Computed values

Compound, Symmetry, Case, Method, Remark, Result, lab value
NiPt, #12, "(100) slab, 8.7 Å film", GGA-PBE, -, magnetization M 0.56 μB/atom, -
ScNi2Si2, I4/mmm, "(100) surface, 5.7 Å film", GGA-PBE, -, workfunction 4.40 eV, -
PbCdS2, #31, -, GGA-PBEsol, -, atomic volume 23.6 A^3/atom, -
Zr2S3Se, #164, "V_{Se}^0, 36-atom cell", PBE+D3(BJ), -, mean outward displacement of first-shell atoms from the defect site 0.318 Å; maximum atomic displacement in the host lattice 0.342 Å, -
brookite TiO2, -, -, GGA-PBEsol, -, calculated Eg^dir 2.332 eV, band gap 3.2 eV (brookite)
In2GaAlO6, #148, -, GGA-PBEsol, -, atomic volume 10.5 A^3/atom, -
Cd8S4Se3Te, Pm, -, GGA-PBE, -, atomic volume 28.6 A^3/atom, -
ZrN, -, "(10-10) film, about 8 Å thick", vdW-DF-C09, -, DOS near EF (about ±0.2 eV) 0.360 states/eV per atom, -
AgInSSe, #160, "Bi_{S}, 1 in 7", GGA-PBEsol, doubtful, DOS near EF (about ±0.4 eV) 0.302 states/eV per atom, -
La3Al11, #12, -, GGA-PBEsol, -, DOS near EF (about ±0.4 eV) 0.377 states/eV per atom, -
Bi2Sb2STe5, #6, "2D sheet, 1 layer", LDA, doubtful: it includes the strain energy of another functional's geometry, formation enthalpy -0.13 eV atom⁻¹, -
Ge5Si7, P1, "neutral Ge vacancy (site 5 of 5), 24-atom cell, Ge-rich", r²SCAN, doubtful: it includes the strain energy of another functional's geometry, formation energy 3.35 eV, -
NbW3Se8, Pmm2, -, r2SCAN+D3(BJ), -, DOS near EF (about ±0.4 eV) 0.240 states/eV per atom, -
rock-salt CaO, Fm-3m, "(110) surface, 10.2 Å film", GGA-PBE, -, mean distance to the closest neighbouring atom 2.290 Å; distance between the top and bottom atomic planes of the slab 8.314 Å; shortest interatomic distance 2.260 Å, -
MgCdZn2O4, #8, "Fe_{Zn} (site 2 of 2), 1 in 8", GGA-PBE, -, unit-cell parameter a 12.30 Å; b-axis length 3.376 Å; cell parameter along the c axis 5.871 Å; ⟨d⟩ from the doped site to its 4 NNs 1.986 Å; change in average atomic volume 0.248 %, -
GaAlAs2, #156, "(11-20) slab, 4.0 Å film", HSE06@PBE, -, calculated Eg^dir 2.696 eV, -
MoSiC2, P63mc, -, PET-MAD-S 1.6 (machine-learned potential), -, elastic constant C44 72.73 GPa, -
MnSe, #12, "Sb_{Se}, under +2% of biaxial strain in the (11-20) plane, 1 in 18", BLYP, doubtful: it includes the strain energy of another functional's geometry, ΔE_sub 2.57 eV, -
CuAu-ordered InGaP2, -, -, PET-OMat-S (machine-learned potential), -, arithmetic mean of the Voigt and Reuss shear moduli 37.47 GPa; Hill Young's modulus EH 94.77 GPa; mixing enthalpy with respect to F-43m InP and F-43m GaP 22.42 meV/atom; Poisson's ratio (Hill) 0.265; longitudinal sound velocity vl (polycrystalline) 5.191 km s⁻¹; isotropic aggregate VS 2.937 km s⁻¹, -
WSSe, #160, "2D sheet, 3 layers", PBE+D3(BJ), doubtful, conduction band minimum below the vacuum level 3.27 eV, -
C15 NbCr2, #227, "V_{Cr}^0, 24-atom cell, Nb-rich", PET-OMat-S (machine-learned potential), -, formation energy 2.51 eV, -
Ga6AsN5, #157, -, GGA-PBEsol, -, atomic volume 12.8 A^3/atom, -
Cu2NF, #115, -, r²SCAN, doubtful, formation enthalpy -0.29 eV atom⁻¹, -
SiO2, -, "(0001) film, about 7 Å thick, with S for the outermost O", HSE06@PBE, -, calculated Eg 4.20 eV, -